Computed values

Tl3AsS3 (space group R3m) / DFT (PBEsol) / mean electron mass 0.31 electron masses